DFT results

Q: What does rev-vdW-DF2 give for B-doped Mo(110)/bilayer graphene coincidence interface (one solute atom per 1.12 nm², matched at 16:22 surface cells, rotated by 6.2°, graphene strained by -0.1% and -2.6%) (remark: not checked against measurements; an idealized interface, with no sites tried inside the graphene)?
A: The segregation energy from an interstitial site in bulk Mo (negative if bound) (most stable site) is -2.02 eV.